With LAK on r2SCAN geometries, we obtain for a Zn atom (bonded to 4 O; 3.75 Å from the defect) at interstitial H (charge +1; as a hydroxyl; nearest metals Zn at 2.3 Å, Zn at 2.5 Å, Zn at 2.5 Å, Zn at 2.6 Å and Ga at 2.8 Å) in amorphous mixed oxide of indium, gallium and zinc in the atomic proportions 2:1:3 (remark: such values missed their lab check; a learned potential made the glass) a ⁶⁷Zn NMR quadrupolar coupling parameter C_Q of -18.5 MHz.
Calculations on the point defect Ce_Mg in Al₂MgO₄ spinel with DD-RSH-CAM yield a nearest-neighbour Ce–O distance, charge state +2 of 2.05 Å, a distance of the Ce atom from the lattice site, charge +2 of 0.00 Å, a nearest-neighbour Ce–O distance, charge state +1 of 2.14 Å, a distance of the Ce atom from the lattice site, charge +1 of 0.01 Å, a nearest-neighbour Ce–O distance, charge state 0 of 2.15 Å and a distance of the Ce atom from the lattice site, charge 0 of 0.01 Å.
With HISS, we obtain for an O vacancy near an interface of the ZrO₂/SiO₂/Si(001) stack (0.8 Å into the amorphous SiO2 from interface 3, the second interface of SiO2 with ZrO2, at a site bonded to 1 Si + 2 Zr, Fermi level at the VBM of Si, against O2 molecules) (remark: one site in one model; a nearby site is lower; a lower state of another sort isn't counted; not checked against measurements) a formation energy, charge state 0 of 6.44 eV.
With r2SCAN on HSE06 geometries, we obtain for the point defect Ptᵢ in zinc-blende AsGa (F4̄3m) (charge +1, spin 1/2, about C1 symmetry, nucleus: Pt with 3 As at 2.36 to 2.62 Å and 3 Ga at 2.43 to 2.73 Å, part of the defect, 2.36 Å from the atom with the most spin) a ∫(ρ↑ − ρ↓) dV over the atom's Voronoi cell of 0.153 electrons.
With RPBE//r2SCAN+rVV10, we obtain for the etch step (*Ge)2(*GeF)GeF + MeOH(g) → (*Ge)2(*GeF)Ge(OCH3) + HF(g) (MeOH replacing F) on F/Ge(100)-(2×1) with F-Ge-Ge-F dimers (supercell cross-section 1.28 nm²) (remark: not checked against measurements) an adsorption energy of the pre-reaction complex (negative if exothermic) of -0.10 eV, an energy of reaction for infinitely separated reactants and products of 0.17 eV, an energy change on forming the adsorbed products from the separated reactants of 0.05 eV and a desorption energy of the gas-phase product of 0.12 eV.
Calculations on nitrogen diffusion toward the stepped Rh(211) surface from below (nitrogen overlayer of 9.9 atoms/nm² (7 per cell), most loosely bound atom migrating from its most stable interstitial site in the top 2.15 Å to its most stable adsorption site, others left adsorbed) with BEEF-vdW on rescaled rev-vdW-DF2 geometries (remark: not checked against measurements; a whole plane shifted sideways, so it may depend on the slab's size) yield an overall energy barrier without zero-point correction of 0.71 eV.
With r²SCAN, we obtain for an In atom (bonded to 6 O; 2.47 Å from the defect) at an O vacancy (charge 0; the missing O was bonded to 4 In; nearest metals In at 1.8 Å, In at 1.9 Å, In at 2.4 Å, In at 2.5 Å and Ga at 3.5 Å) in a-InGaO (In:Ga = 2:1) (remark: such values missed their lab check, which had only other elements; a learned potential made the glass) a C_Q (e²qQ/h) of ¹¹⁵In of 258 MHz and an electric field gradient asymmetry parameter of 0.32.
Calculations on an Al_Si-Al_Si pair in quartz (O₂Si) (P3₂21) (lowest-energy structure taken separately for each charge) with DD-r2SCAN (remark: not checked against measurements) yield a relaxation volume in charge state -1 with the Fermi level at the valence band maximum of 18.8 Å^3 and a relaxation volume for q = -1, E_F at the CBM of -1.8 Å^3.
Calculations on the band of the antisymmetric deformation of CH3 bonded to C (2 modes per cell) at the reacting site after the step EtSH → SEt* + H* (EtSH dissociates at a bond to H) on bare cobalt (0001) substrate (supercell cross-section 0.8 nm²) with GGA-PBEsol (remark: not checked against measurements; the product may have lower forms) yield an infrared intensity I_⊥ (per cell, field perpendicular to the surface plane) of 3.8 km/mol.
Calculations on an O vacancy in amorphous In-Al-Zn oxide (In:Al:Zn = 3:1:2) with DD-PBE0 (remark: a learned potential made the glass; not checked against measurements; some of its traps are shallow in r2SCAN, and may ionise in a larger cell) yield a site-to-site standard deviation of the +2/0 thermodynamic transition level of 0.39 eV, a SD of the (+2/0) CTL over sites, with any downhill hop taken in both charge states of 0.37 eV and a site-to-site spread (SD) of the +2/0 CTL, both charge states held at one site of 0.36 eV.
Calculations on an N vacancy (charge 0; spin moment 1 μB; 6.0 Å into the GaN from the interface at the N face (000-1) of GaN; nearest its centre are Ga at 1.8 Å, Ga at 1.9 Å and Ga at 1.9 Å) in a stack of GaN/Si₃N₄ heterostructure formed on the polar surfaces of GaN with PBEsol on HSE06 geometries (remark: atoms' shifts narrowly missed their lab check; one small model of the interface) yield a defect-induced Ga 2p BE shift in the initial-state approximation (one atom, 1.8 Å from the defect center) of 0.40 eV, a defect-induced initial-state Ga 2p binding-energy shift averaged over 2 atoms 1.9 Å from the defect center (lower-valued of 2 site types at that distance) of 0.31 eV, an initial-state ΔBE(Ga 2p) due to the defect (single atom, higher ΔBE of 2 site types 1.9 Å from defect center) of 0.38 eV, a defect-induced N 1s BE shift in the initial-state approximation (one atom, 3.0 Å from the defect center) of 0.19 eV, a defect-induced initial-state N 1s binding-energy shift averaged over 4 atoms 3.1 Å from the defect center of 0.12 eV and a defect-induced Ga 2p BE shift in the initial-state approximation (one atom, 3.2 Å from the defect center) of 0.01 eV.
Calculations on the etch step *TiCl2 + *O + HF(g) + H2O(g) → *TiCl2-F + *O-H + H2O(g), where F is shared with Ti (HF splitting its H-F bond over TiCl2 and O, with H2O as the proton's relay) on chlorinated rutile TiO₂(110) (2.6 terminal Cl/nm², 2.6 bridging Cl/nm²) (initial bonds (Å) of one Ti at the site: O 1.83, O 1.84, O 1.96, O 2.01, Cl 2.47, Cl 2.50, cell area (nm²): 1.15) with r2SCAN+rVV10 (remark: not checked against measurements; a barrierless path may exist; a higher saddle may lie on the way; includes the strain of a crowded layer; other bonds change too; sensitive to the slab's thickness; the barrier may be largely the molecule's release from another site; the product isn't quite the equation's; the saddle covers only a later part of the step; the saddle covers only part of the step) yield an activation energy of the reverse reaction, measured from the adsorbed products of 0.23 eV.
With RPBE, we obtain for an isolated Fe adatom on Ni(100) a d_min(adatom–Ni) at the lowest-energy adsorption site of 2.34 Å, an adatom height at the lowest-energy site, relative to the outermost atom of the clean surface of 1.54 Å, a q_Bader at the most stable adsorption site of 0.31 e and an absolute Hirshfeld spin moment of the adatom at its most stable site of 3.28 μB.
With HSE06, we obtain for a Mg_Si-Si_C pair in 4H-CSi (P6₃mc) (on the quasi-cubic site of C and the quasi-cubic site of Si, net spin 1 μB at charge -1 and 0 μB at charge -2) (remark: the pair isn't bound at some charges; such values missed their lab check) a reorganization energy in charge state -1, from the optimized geometry of charge state -2 of 0.33 eV, a Huang–Rhys factor for lattice relaxation after the charge-state change -2 → -1, evaluated in charge state -1 of 5.0, an effective vibrational quantum ħΩ at charge -1 along the generalized coordinate Q between charge states -1 and -2 of 55 meV, a reorganization energy in charge state -2, from the optimized geometry of charge state -1 of 0.33 eV, a Huang–Rhys factor for lattice relaxation after the charge-state change -1 → -2, evaluated in charge state -2 of 5.0 and an effective vibrational quantum ħΩ at charge -2 along the generalized coordinate Q between charge states -1 and -2 of 57 meV.
Calculations on the band of the C-H stretch of CH bonded to two C and Hf (10 modes per cell) at the reacting site after the step O-H* + HfCp2Cl2 → O-Hf(C5H5)2Cl* + HCl on hydroxylated (1̄11)-oriented monoclinic HfO₂ surface with 2.3 × 10¹⁴ terminal and 2.3 × 10¹⁴ bridging OH per cm² (supercell cross-section 1.3 nm²) with GGA-PBEsol (remark: the product may have lower forms) yield a ⟨d⟩ of the stretching bonds of 1.092 Å.
With transition-state theory on r2SCAN+rVV10, we obtain for one triplet O2 molecule in a-MgSiO₃ (at one cell's bottleneck, in a ring of 3 Mg, 2 Si and 5 O atoms, centred 1.54 Å from the nearest atom of the undisturbed glass, closest contact O to Mg 1.97 Å) (remark: not checked against measurements; a learned potential made the glass; bonds of the glass change; the search can miss sites where the gas takes an electron or reacts; the gas is partly an ion, which semilocal DFT favours; a lower path may be missing; uncertain by an order of magnitude or more; a real film may be far more permeable) a log₁₀ gas permeability in mol·m/(m²·s·Pa), that cell, dilute limit, 25 °C of -67.2, a log₁₀ gas permeability in mol·m/(m²·s·Pa), that cell, dilute limit, 200 °C of -48.3, a log₁₀ gas permeability in mol·m/(m²·s·Pa), that cell, dilute limit, 400 °C of -38.7 and a log₁₀ gas permeability in mol·m/(m²·s·Pa), that cell, dilute limit, 900 °C of -28.9.